{"formula": "Zn2NCl", "sg": "I-42d", "xc": "r2SCAN+rVV10", "crystal density [g cm⁻³]": 4.62, "energy above the convex hull of competing phases [meV per atom]": 11, "cohesive energy [eV per atom]": 3.03}
{"formula": "sodium zinc bromide Na2ZnBr4", "sg": "Pmn21", "xc": "r2SCAN+rVV10", "crystal density [g cm⁻³]": 3.56, "cohesive energy [eV per atom]": 2.83}
{"formula": "K2Li(BF4)3", "sg": "P-3c1", "xc": "r2SCAN+rVV10", "crystal density [g cm⁻³]": 2.40, "energy above the convex hull of competing phases [meV per atom]": 33, "cohesive energy [eV per atom]": 5.06}
{"formula": "Ir6GeP2", "sg": "Immm", "xc": "r2SCAN", "crystal density [g cm⁻³]": 16.14, "energy above the convex hull of competing phases [meV per atom]": 54, "cohesive energy [eV per atom]": 6.27, "electronic density of states at the Fermi level N(EF) [per eV per atom]": 0.45}
{"formula": "intermetallic IrBe3", "sg": "I4/mmm", "xc": "r2SCAN", "crystal density [g cm⁻³]": 9.43, "cohesive energy [eV per atom]": 5.06, "electronic density of states at the Fermi level N(EF) [per eV per atom]": 0.261}
{"formula": "intermetallic CsNa4Bi4", "sg": "P4/mmm", "xc": "r2SCAN+rVV10", "crystal density [g cm⁻³]": 5.96, "energy above the convex hull of competing phases [meV per atom]": 159, "cohesive energy [eV per atom]": 2.01, "electronic density of states at the Fermi level N(EF) [per eV per atom]": 0.44}
{"formula": "AlTaO4", "sg": "Pbcn", "experiment": "density 7.47 g/cm³ (alumotantite)", "xc": "r2SCAN", "crystal density [g cm⁻³]": 7.52, "energy above the convex hull of competing phases [meV per atom]": -27, "cohesive energy [eV per atom]": 7.03}
{"formula": "ordered KGa0.5Al0.5Te2", "sg": "P42/mcm", "xc": "r2SCAN+rVV10", "crystal density [g cm⁻³]": 4.50, "energy above the convex hull of competing phases [meV per atom]": 0, "cohesive energy [eV per atom]": 3.23}